{"formula": "pseudomorphic Pd on Al(111)", "xc": "RPBE", "remark": "the same calculation in r2SCAN+rVV10 missed its lab check on wetting; this method wrongly makes the bulk metal magnetic", "formation energy per atom of monolayer 1 relative to the unstrained bulk metal (negative = wetting) [eV]": -0.85, "formation energy per atom of monolayer 2 relative to the unstrained bulk metal [eV]": 0.08, "formation energy per atom of monolayer 3 relative to the unstrained bulk metal [eV]": 0.07, "excess surface energy of the monolayer-covered substrate over the bare substrate, bulk-metal reference [J m⁻²]": -1.91}
{"formula": "low-density amorphous InGaZnO₄ (5.24 g/cm³)", "case": "O vacancy (charge +1; the missing O was bonded to 1 In and 2 Zn; nearest metals Zn at 2.1 Å, Zn at 2.2 Å, In at 2.2 Å, Zn at 3.5 Å and In at 5.0 Å)", "xc": "hybrid DFT (HSE06)", "remark": "not checked against measurements; a learned potential made the glass", "energy of charge state q minus the mean energy of states q−1 and q+1 (q is never stable when positive) [eV]": 1.28}
{"formula": "amorphous HfO₂ with a surface OH density of 6.7 nm⁻²", "case": "surface Hf atom (bonded to 6 O, and to O of the adsorbate; 3.2 Å below the adsorbate-free surface's top heavy atom) beside reacted MeSO3H (split into CH3O3S (on Hf) and H (on O)), adsorbate coverage of 0.84 per nm²", "xc": "r2SCAN on r2SCAN+rVV10 geometries", "remark": "one small patch, and a learned potential made the glass; other products may be lower", "Bader atomic charge q(Hf) in the electronic ground state [e]": 2.66, "Hf Bader charge (core-hole state, incl. hole charge) [e]": 2.81}
{"formula": "reaction Mo(Cp)* + O* → Mo(cyclo[CCHCHCHCH])* + OH* on Mo(111)", "xc": "harmonic transition-state theory on r2SCAN+rVV10//rev-vdW-DF2", "remark": "the same calculation in rev-vdW-DF2 missed its lab check on barriers", "base-10 logarithm of the per-site forward rate constant in s⁻¹ at 200 °C and unit coverages": -1.5, "base-10 logarithm of the per-site forward rate constant in s⁻¹ at 300 °C and unit coverages": 0.9, "base-10 logarithm of the per-site forward rate constant in s⁻¹ at 400 °C and unit coverages": 2.7, "log10 of the site-normalized backward rate constant in s⁻¹ at unit coverages, 300 °C": 7.7}
{"formula": "α-quartz SiO2", "sg": "P3221", "case": "P on Si's site, net spin 1 μB at charge 0 and 0 μB at charge -1, in a metastable form at charge 0", "xc": "HSE06 + one-dimensional multiphonon theory", "remark": "one charge is never the lowest (negative U); one vibration describes it poorly; other routes probably dominate; depends on where the coupling is taken; such values missed their lab check badly, and real capture can be far faster", "direct NMP hole capture cross section, 300 K, charge state -1 [cm²]": 3.5e-20, "direct NMP hole capture cross section, 150 K, charge state -1 [cm²]": 4.7e-20, "direct NMP hole capture cross section, 450 K, charge state -1 [cm²]": 4.7e-20, "nonradiative hole capture coefficient at 300 K, direct multiphonon emission, for a centre initially in charge state -1 [cm³/s]": 2e-13, "activation energy of the hole capture cross section near 300 K for charge state -1 [eV]": 0.00}
{"formula": "SiHCl3 adsorbed on Rh(211)", "xc": "detailed balance with unit sticking on optB88-vdW//rev-vdW-DF2", "remark": "the same calculation in rev-vdW-DF2 missed its lab check on binding energies; some starts fell apart, so it may be short-lived", "log10 k_des (s⁻¹) at 200 °C": 6.3, "log10 k_des (s⁻¹) at 300 °C": 8.0, "log10 k_des (s⁻¹) at 400 °C": 9.1}
{"formula": "the gas-phase reaction WF6 + cyclo[NHSiH2NHSiH2] → W(NHSiH2NHSiH2F)F5", "case": "second reactant: a molecular model of a silazane ring of two Si; surface modeled: silicon nitride", "xc": "PBE0-D3(BJ)//ωB97X-D3(BJ)", "remark": "not checked against measurements; a structure keeps a stray imaginary mode", "enthalpy of the singlet transition state relative to the separated reactants at 298 K [kJ/mol]": -0.1}
{"formula": "Si(110) capped by a monolayer of H, one on each topmost Si", "case": "etch step I(g) → I (on its neighbour Si), with the surface's Si-Si parted (the first reaction of I• near the Si-Si chain bond of (*Si)(*SiH)2SiI), surface unit cell of 1.25 nm²", "xc": "transition-state theory on HSE06-D3(BJ)//r2SCAN+rVV10 with a ωB97M-V cluster correction", "remark": "r2SCAN+rVV10 missed its lab check on barriers; a barrierless path may exist; another bond may react more easily; semilocal DFT tends to lower or remove radicals' barriers; without the halogen atom's spin-orbit coupling", "log10 of the rate of passing over the activation barrier in s⁻¹ per available site, gas reactant at 1 Torr, 25 °C": 4.0, "log10 of the rate of passing over the activation barrier in s⁻¹ per available site, gas reactant at 1 Torr, 250 °C": 4.2, "log10 of the rate of passing over the activation barrier in s⁻¹ per available site, gas reactant at 1 Torr, 600 °C": 4.3}
{"formula": "porous organosilicate glass (SiCOH) with two methyl groups to three Si (modelled as Si27C18O45H54)", "case": "reaction Si-O + HF → Si-F + H-O of one molecule with one Si-O bond, at one 1.63 Å bond picked as typical, with the attacked Si bonded to 3 O and 1 C, and the leaving O to 2 Si at an angle of 133° to the bond", "xc": "r2SCAN on r2SCAN+rVV10 geometries", "remark": "the same calculation in r2SCAN+rVV10 missed its lab check on reaction energies; the glass is a bond-switching model", "energy change on reaction, starting from the free gas and the gas-free glass (negative when favoured) [eV]": -0.26}
{"formula": "Hf₂Hg", "sg": "No. 139", "xc": "RPBE + Boltzmann transport with electron-phonon scattering", "remark": "the same calculation in r2SCAN missed its lab check on Hall coefficients for a constant mean free path; the lattice has imaginary phonons at 295 K in one or more functionals", "low-field ordinary Hall constant at 295 K for a field applied along the a direction (positive if hole-like) [×10⁻¹⁰ m³/C]": 0.467, "low-field ordinary RH (295 K, H ∥ c) [×10⁻¹⁰ m³/C]": 1.86, "direction-averaged ordinary low-field Hall coefficient RH at 295 K (negative for electrons) [×10⁻¹⁰ m³/C]": 0.930, "295 K Hall mobility calculated from directional means (phonon scattering only) [cm²/Vs]": 1.7}
{"formula": "Ge4Se3S", "sg": "P-1", "case": "B on S's site, an ordered alloy, with the pure elements as reservoirs", "xc": "hybrid DFT (HSE06)", "remark": "not checked against measurements", "E_form (EF at midgap) [eV]": 3.43, "ground-state defect charge for EF − EV = Eg/2 [e]": -2, "defect formation energy of the +1 charge state for EF at the valence band edge [eV]": 3.40, "defect formation energy of the -1 charge state for EF at the valence band edge [eV]": 4.20, "defect formation energy of the -2 charge state for EF at the valence band edge [eV]": 4.91, "defect formation energy of the -3 charge state for EF at the valence band edge [eV]": 5.87}
{"formula": "CH₃NHCHCH₂* → CH₃NHCCH₂* + H* on Co(0001)", "xc": "r2SCAN+rVV10//rev-vdW-DF2", "remark": "the same calculation in rev-vdW-DF2 missed its lab check", "intrinsic activation energy of the surface step, from the adsorbed reactant [eV]": 0.55, "transition-state energy referenced to the vapor-phase reactant [eV]": -1.08}
{"formula": "monoclinic (P21/c) HfO2 with Yb on 6.25% of the cation sites and compensating vacancies on 1.56% of the O sites", "case": "stress-free, one quasi-random Hf30Yb2O63 cell", "xc": "DFT (r2SCAN)", "orientationally averaged static dielectric constant, clamped cell": 17.4, "smallest principal component of the clamped static dielectric tensor": 14.6, "intermediate principal static κ at fixed strain": 18.1, "largest principal static dielectric constant at fixed strain": 19.5}
{"formula": "reaction Zr(N(CH3)2)* + H* → Zr* + HN(CH3)2* on Si-terminated ZrSi2(021) (axes c < a < b)", "xc": "optB88-vdW//rev-vdW-DF2", "remark": "this method puts whole depositions too far uphill", "ΔE_rxn (species adsorbed separately) [eV]": 1.07}
{"formula": "OH-terminated amorphous Al₂O₃ (7.2 OH nm⁻²)", "case": "reaction O-H* + AlMe3 → O-AlMe2* + CH4 (AlMe3 = trimethylaluminium) at a full inhibitor layer of aniline (bound by aniline + OH* → C6H6N* + H2O; 4.5 per nm²), 1.11 nm² slab cell, gas phase at 10 Pa", "xc": "transition-state theory on r2SCAN+rVV10", "remark": "not checked against measurements; one patch of a glass that a learned potential made; the slab has a lower form; with estimated vibrations", "activation energy for reaction out of the adsorbed state from the Arrhenius equation at 250 °C [eV]": 1.03, "log10 of the pre-exponential factor for the reaction from the adsorbed state in s⁻¹ at 250 °C": 13.1, "log k (base 10, k in s⁻¹) for the surface reaction from the adsorbed state at 250 °C": 3.2, "log10 of the back-reaction rate constant in s⁻¹ at 250 °C": -1.8, "log10 of the reactive sticking coefficient at 250 °C": -13.5}
{"formula": "reaction Ti(CH3)Cp2* → TiCp2* + CH3* on Si-terminated C54-TiSi2(111)", "xc": "harmonic transition-state theory on RPBE//rev-vdW-DF2", "remark": "no saddle, as the path falls straight to the products", "decadic logarithm of the forward rate coefficient in s⁻¹ at 200 °C": 8.2, "decadic logarithm of the forward rate coefficient in s⁻¹ at 300 °C": 8.8, "decadic logarithm of the forward rate coefficient in s⁻¹ at 400 °C": 9.3, "log10 of the site-normalized backward rate constant in s⁻¹ at unit coverages, 300 °C": 5.7}
{"formula": "reaction Ru(tmm)(CO)3* → Ru(CH2C(CH)CH2)(CO)3* + H* on Ru(10-11)", "case": "tmm: trimethylenemethane", "xc": "rev-vdW-DF2", "remark": "this method puts whole depositions too far uphill", "ΔE_rxn (species adsorbed separately) [eV]": -0.74}
{"formula": "beta-trisilicon tetranitride", "case": "S at the N position, charge -2, spin 1/2, on the N site with 3 Si at a mean 1.74 Å, about C1 symmetry, nucleus: Si with 3 N at 1.79 to 1.80 Å and 1 S at 2.21 Å, with the most spin", "xc": "DD-PBE0 on HSE06 geometries", "remark": "this charge is never the stable one", "local spin population from Voronoi analysis [electrons]": 0.347}
{"formula": "Mo in place of one W atom in the top plane of the W(100) surface", "xc": "RPBE on rescaled rev-vdW-DF2 geometries", "remark": "the same calculation in rev-vdW-DF2 missed its lab check on pure metals", "Mo_W defect formation energy with chemical potentials from solid Mo and solid W [eV]": -0.41, "E_seg (vs. equivalent site 4.6 Å deep, negative when this site is preferred) [eV]": -0.37}
{"formula": "solid Nb(acac)(OEt)4", "case": "molecular crystal, space group P21/c, 4 formula units per primitive cell, hypothetical packing copied from the Ta analogue", "xc": "r2SCAN+rVV10//rev-vdW-DF2", "remark": "the same calculation in rev-vdW-DF2 missed its lab check on differences between like compounds", "magnitude of the static lattice energy (vibrations neglected) [kJ/mol]": 137.9, "ΔH_sub(298 K) estimated as ΔE_static − 2RT [kJ/mol]": 132.9}
{"formula": "SiH₂Cl₂* → SiH₂Cl* + Cl* on Si-precovered Ni/Si-terminated NiSi(111) (2.6 Si/nm²)", "case": "1.16 nm² surface supercell", "xc": "harmonic transition-state theory on r2SCAN+rVV10//rev-vdW-DF2", "remark": "the same calculation in rev-vdW-DF2 missed its lab check on clean surfaces' barriers", "decadic logarithm of the forward rate coefficient in s⁻¹ at 200 °C": 2.2, "decadic logarithm of the forward rate coefficient in s⁻¹ at 300 °C": 3.9, "decadic logarithm of the forward rate coefficient in s⁻¹ at 400 °C": 5.1, "log10 of the site-normalized backward rate constant in s⁻¹ at unit coverages, 300 °C": -3.1, "log10 of the fraction of gas-phase collisions with the surface that lead to reaction at 300 °C": -8.6}
{"formula": "substitutional nitrogen impurity (N_O) in amorphous In-Ga-Zn-O of composition In:Ga:Zn = 3:1:2", "case": "O site with Zn–O bonds of 1.93 and 2.22 Å and In–O bonds of 2.17 and 2.26 Å before substitution", "xc": "HISS", "remark": "a learned potential made the glass; not checked against measurements, and a related check on crystals missed; a single hole may be bound too weakly; one site in one model", "effective two-electron correlation energy (U_eff) [eV]": 0.29}
{"formula": "Nb-for-Al substitution in the Mo(110)/a-Al₂O₃/Mo(110) stack (excess O: 6.2 nm⁻²)", "case": "distance 2.1 Å to the electrode's outermost atomic plane, interface 1, bonds to 5 O, 8.9×10¹³ cm⁻²", "xc": "hybrid DFT (HSE06)", "remark": "one site in one model", "ΔN_Bader of the electrode due to the defect (positive for electrons gained)": 0.27, "net Bader charge of the Nb atom [e]": 2.08}
{"formula": "4H-carborundum", "case": "interstitial Ni atom, 4H polytype, charge +1, spin 1/2, about Cs symmetry, nucleus: Si with 4 C at 1.85 to 2.06 Å and 1 Ni at 2.22 Å, 2.22 Å from the atom with the most spin, mean of 2 alike", "xc": "r2SCAN on HSE06 geometries", "local spin population from Voronoi analysis [electrons]": 0.002}